anti-CdI2-type ditantalum carbide | DFT-r2SCAN | N(E) within ~0.4 eV of EF: 0.250 states/eV per atom